r²SCAN ΔSCF on r²SCAN+rVV10 geometries gives an Al atom (bonded to O and 2 C, and to O of the surface) of intact adsorbed AlMe2(OiPr) on hydroxylated α-cristobalite SiO2(101) (single silanols, 4.9 OH/nm²) (adsorbed at an areal density of 0.61/nm²) (remark: not checked against measurements) an Al 2p3/2 CLS (ref. Al bonded to O and 2 C in gas-phase DMAI) of -0.55 eV, an initial-state part of the Al 2p3/2 shift (relative to Al bonded to O and 2 C in gaseous AlMe2(OiPr)) of 0.17 eV and a final-state (screening) part of the Al 2p3/2 shift (relative to Al bonded to O and 2 C in gaseous AlMe2(OiPr)) of -0.72 eV.

ωB97M-V//ωB97X-D3(BJ) gives gas-phase fragmentation of the TaClBr4⁻ anion to TaBr4⁻ and atomic chlorine (remark: not checked against measurements; far from the other functionals) a reaction energy for dissociation at 0 K of 4.15 eV.

r²SCAN+rVV10 on r²SCAN geometries gives interstitial K in amorphous La2Si2O7 (q = +1, E_F = E_g/2 above the VBM, average of the lowest-energy sites of all cells) (remark: not checked against measurements; a learned potential made the glass) a formation energy with μ_K = E(bulk K) of -1.98 eV and a solution energy referenced to the isolated K atom of -2.90 eV.

DD-r²SCAN predicts that Hf on Si's site in β-Si3N4 in P63/m (in its lowest form at each charge) (remark: not checked against measurements) has a charge-state -1 relaxation volume, Fermi level pinned to the valence band edge of 13.6 Å3 and a relaxation volume (charge state -1, electron reservoir at the CBM) of 11.4 Å3.

DFT (PBEsol) predicts that the band of the antisymmetric C-H stretch of CH3 bonded to C (6 modes per cell) at the reacting site after the step O-H* + Hf(NEtMe)4 → O-Hf(NEtMe)3* + HNEtMe on Ge(100)-(2×1) with coadsorbed OH and H (one pair per dimer, all OH along one edge of the dimer row) (slab model with a cell area of 1.3 nm²) (remark: the product may have lower forms) has an intensity-weighted band centre (harmonic) of 3023 cm-1.

HSE06-D3(BJ)//r²SCAN+rVV10 gives a neutral Ga atom on In's site in In-adatom-stabilized clean InN(0001)-(2×2) surface (1.30 nm² simulation cell) (remark: r2SCAN+rVV10 missed its lab check; its electronic state is in doubt) a segregation energy from the fifth atomic layer to an adatom's place (negative if favourable) of 0.98 eV, a segregation energy from the fifth atomic layer to the top atomic layer (a threefold site) (negative if favourable) of 0.09 eV and a segregation energy from the fifth to the third atomic layer (negative if favorable) of 0.00 eV.

harmonic transition-state theory on RPBE//rev-vdW-DF2 gives CH3N(CH2)CH2O(a) → CH3N(CH2)CHO(a) + H(a) on the Cu(111) facet a log10 k_fwd (s⁻¹) at 200 °C of 9.4, a log10 k_fwd (s⁻¹) at 300 °C of 10.2, a log10 k_fwd (s⁻¹) at 400 °C of 10.7 and a log10(k_rev/s⁻¹) at 300 °C, per site at unit coverages of 5.3.

optB88-vdW//rev-vdW-DF2 predicts that the reaction AlH2(Cp)* → AlH2* + (Cp)* on Al-terminated RuAl(100) (remark: the same calculation in rev-vdW-DF2 missed its lab check) has an activation barrier relative to the adsorbed reactant of 0.73 eV and an apparent activation energy relative to the gas-phase reactant of -1.77 eV.

r²SCAN-D4//ωB97X-D3(BJ) gives gaseous RuBr (name: ruthenium monobromide) (remark: not checked against measurements; includes a large, rough spin-orbit shift; not a one-electron transition, so may not be a spectrum's first strong band) an EA (vertical) of 1.47 eV and a first VDE of the corresponding monoanion of 1.62 eV.

scalar-relativistic LDA gives the isolated neutral S–Tc diatomic system (lowest potential curve found, separated-atom asymptote set to zero) (remark: not checked against measurements) an E_int at R = 2 Å of -5.711 eV.

LAK on r²SCAN geometries gives an O atom (bonded to 3 Ga and 1 Zn; 3.68 Å from the defect) at interstitial H (charge +1; as a hydroxyl; nearest metals Ga at 2.3 Å, Ga at 2.4 Å, In at 2.6 Å, Ga at 3.0 Å and Ga at 3.0 Å) in amorphous InGaZnO4 (cooled at 3 K/ps) (remark: such values missed their lab check; a learned potential made the glass) a ¹⁷O QCC (C_Q) of -3.31 MHz.

transition-state theory on optB88-vdW//r²SCAN+rVV10 (no better than guessing on published processes) predicts that the initial uptake of BCl3 with no inhibitor on bare buckled-dimer Si(100)-p(2×2) vs a-Al2O3 (7.2 OH/nm²) (p_precursor = 10 Pa) (remark: r2SCAN+rVV10 missed its lab check on sticking probabilities; first steps on ideal surfaces, not a film's selectivity; one patch of a glass that a learned potential made; the slab has a lower form; this approach missed its lab check on selectivity; uptake on bare Si may be too high) has a number of orders of magnitude by which the uptake rate on bare Si exceeds that on Al2O3 at 400 °C of -0.2.